Calculated properties

At the HSE level, a Ge vacancy with added H near the interface of pseudomorphic Si0.5Ge0.5 on Si(001) (3.5 Å into the Si0.5Ge0.5 from interface 1) (remark: one site in one model; not checked against measurements) shows an E_bind of H (isolated-atom reference, positive = stable against loss of the atom), same charge -1 with and without the atom of 2.80 eV, an E_bind of H (isolated-atom reference, positive = stable against loss of the atom), same charge -2 with and without the atom of 2.54 eV, a H binding energy Eb (free-atom reference, positive if bound, EF at Si0.5Ge0.5 midgap) of 2.80 eV and a H binding energy Eb (free-atom reference, positive if bound, EF at the Si0.5Ge0.5 CBM) of 2.54 eV. At the HSE level, an interfacial N dangling bond backed by three Ga, with H added, in Si3N4 on the polar faces of GaN (depth 1.1 Å in the GaN, N-polar (000-1) face against Si3N4, interface 2) (remark: one site in one model; a lower structure may be missing; not checked against measurements) shows an E_bind of H (isolated-atom reference, positive = stable against loss of the atom), same charge 0 with and without the atom of 4.89 eV, an E_bind(H) (relative to the isolated atom, εF at the VBM of GaN, positive if exothermic) of 4.89 eV, a H binding energy Eb (free-atom reference, positive if bound, EF at GaN midgap) of 4.70 eV and a H binding energy Eb (free-atom reference, positive if bound, EF at the GaN CBM) of 3.09 eV. According to HSE, a Si vacancy with added H near the interface of SiO2 on Si0.75Ge0.25(001) strained to Si (located in Si0.75Ge0.25, interface 1 at a distance of 3.5 Å) (remark: one site in one model; a nearby site is lower; a lower state of another sort isn't counted; includes a wider rearrangement of the stack; the defect moves or rebonds away from this site; not checked against measurements) has an E_bind of H (isolated-atom reference, positive = stable against loss of the atom), same charge 0 with and without the atom of 3.59 eV, an E_bind of H (isolated-atom reference, positive = stable against loss of the atom), same charge -1 with and without the atom of 3.68 eV, an E_bind(H) (relative to the isolated atom, εF at the VBM of Si0.75Ge0.25, positive if exothermic) of 3.59 eV and a H binding energy Eb (free-atom reference, positive if bound, EF at Si0.75Ge0.25 midgap) of 3.68 eV. At the r²SCAN level, a dangling bond on twofold Si-coordinated N with H added near the Si3N4/Si(001) interface (at a depth of 3.1 Å in amorphous Si3N4 from interface 1) (remark: one site in one model; a lower structure may be missing; not checked against measurements) shows a H detachment energy to a free atom (electron chemical potential at the Si valence band top, positive if bound) of 4.09 eV, a binding energy referenced to a single H atom in vacuum (Fermi level midway between the Si VBM and CBM, positive for exothermic binding) of 3.71 eV and an energy required to remove H as a free atom with EF at the bottom of the Si conduction band of 3.33 eV. At the r²SCAN level, a near-interface V_O–H complex for Al-doped HfO2/SiO2 on Si(001) (0.5 Å into the amorphous SiO2 from interface 2, the first interface of SiO2 with HfO2) (remark: one site in one model; not checked against measurements) shows an E_bind of H (isolated-atom reference, positive = stable against loss of the atom), same charge 0 with and without the atom of 0.94 eV. At the HSE level, a Si dangling bond (backed by three O) with added H near the interface of SiO2 on Si(001) under 1.5% biaxial compression (at a depth of 3.3 Å in amorphous SiO2 from interface 2) (remark: one site in one model; a lower structure may be missing; this method missed its lab check) shows an E_bind of H (isolated-atom reference, positive = stable against loss of the atom), same charge 0 with and without the atom of 4.23 eV, a H detachment energy to a free atom (electron chemical potential at the Si valence band top, positive if bound) of 4.23 eV, a binding energy referenced to a single H atom in vacuum (Fermi level midway between the Si VBM and CBM, positive for exothermic binding) of 4.23 eV and an energy required to remove H as a free atom with EF at the bottom of the Si conduction band of 4.23 eV. At the HSE06+D3(BJ) level, an S vacancy plus H close to the interface between amorphous HfO2 and a MoS2 monolayer (1.5 Å from interface 1, on the MoS2 monolayer side) (remark: one site in one model; the passivant doesn't stay bonded at the defect; its depth differs with its charge; not checked against measurements) shows an E_bind of H (isolated-atom reference, positive = stable against loss of the atom), same charge +1 with and without the atom of 4.75 eV, an energy to remove the bound H as a free atom, with EF at the VBM of monolayer MoS2 of 4.75 eV, a H binding energy vs. the free atom, positive when bound, EF at the 1L-MoS2 mid-gap of 3.89 eV and an Eb (>0 bound, free H atom reference) with EF at the CBM of ML MoS2 of 3.22 eV. At the r²SCAN level, near-interfacial V_O defect with one H atom added, a-Al2O3 on a-SiO2 (at a depth of 1.7 Å in amorphous SiO2 from interface 1) (remark: one site in one model; not checked against measurements) shows an E_bind of H (isolated-atom reference, positive = stable against loss of the atom), same charge +1 with and without the atom of 4.18 eV, an E_bind of H (isolated-atom reference, positive = stable against loss of the atom), same charge 0 with and without the atom of 0.74 eV, an E_bind of H (isolated-atom reference, positive = stable against loss of the atom), EF at mid-gap of amorphous Al2O3 of 3.49 eV and a binding energy of H relative to a free H atom (positive if bound), Fermi level at the CBM of amorphous Al2O3 of 2.04 eV. At the HSE level, (C_O + H) near the a-SiO2/a-InGaZnO4 interface (model 2) (at a depth of 1.9 Å in amorphous InGaZnO4 from interface 1) (remark: one site in one model; includes a wider rearrangement of the stack; an unsure charge correction; the passivant doesn't stay bonded at the defect; its depth differs with its charge; not checked against measurements) shows a binding energy Eb referenced to an isolated H atom, positive for a bound state, for the Fermi level at the valence band maximum of amorphous InGaZnO4 of 5.53 eV, an E_bind of H (isolated-atom reference, positive = stable against loss of the atom), EF at mid-gap of amorphous InGaZnO4 of 4.21 eV and a binding energy of H relative to a free H atom (positive if bound), Fermi level at the CBM of amorphous InGaZnO4 of 2.90 eV. According to HISS, near-interfacial V_In defect with one H atom added, a-HfO2 on a-In2O3 (at a depth of 0.8 Å in amorphous In2O3 from interface 1) (remark: one site in one model; not checked against measurements) has an E_bind of H (isolated-atom reference, positive = stable against loss of the atom), same charge +1 with and without the atom of 4.26 eV, an E_bind of H (isolated-atom reference, positive = stable against loss of the atom), same charge -1 with and without the atom of 4.66 eV, an E_bind of H (isolated-atom reference, positive = stable against loss of the atom), same charge -2 with and without the atom of 5.36 eV and a binding energy of H relative to a free H atom (positive if bound), Fermi level at the CBM of amorphous In2O3 of 3.96 eV. According to HISS, W on Ga's site with added H near the interface of amorphous Al2O3 on β-Ga2O3(-201) (0.3 Å inside β-phase Ga2O3 from interface #1) (remark: one site in one model; the passivant doesn't stay bonded at the defect; not checked against measurements) has an E_bind of H (isolated-atom reference, positive = stable against loss of the atom), same charge +3 with and without the atom of 2.96 eV, an E_bind of H (isolated-atom reference, positive = stable against loss of the atom), same charge +2 with and without the atom of 2.26 eV, a binding energy (positive if bound) relative to a free H atom (Fermi level at the VBM of β-Ga2O3) of 6.15 eV and a binding energy (positive if bound) relative to a free H atom (Fermi level at mid-gap of β-Ga2O3) of 3.47 eV. At the r²SCAN level, C on N's site with added H near the interface of Al2O3 on GaN(0001) (depth 6.1 Å in the GaN, N-polar (000-1) face against Al2O3, interface 2) (remark: one site in one model; the passivant doesn't stay bonded at the defect; not checked against measurements) shows an E_bind of H (isolated-atom reference, positive = stable against loss of the atom), same charge +1 with and without the atom of 2.69 eV.